Calculated properties

Formula	Symmetry	Method	Result
Ag1 B1 Pt1	R-3m, #166	r²SCAN	ω$_{p}$ 3.56 eV; rms Fermi velocity ⟨v_F²⟩^(1/2) 7.44 ×10⁵ m/s; product of resistivity and mean free path 34.8 ×10⁻¹⁶ Ω m²; lowest plasma frequency ω$_{p}$ 2.86 eV; highest plasma frequency ω$_{p}$ in any direction 3.87 eV; product of bulk resistivity and mean free path (ρ$_{0λ}$) along the optimal axis 30.9 ×10⁻¹⁶ Ω m²
I12 Ni1 Sc7	R-3, #148	r²SCAN+rVV10	G 17.6 GPa; Young's modulus of elasticity 42.6 GPa; Poisson's ratio 0.21; volumetric mass density 4.92 g cm⁻³; bulk modulus under hydrostatic loading 24.6 GPa; universal anisotropic index 0.10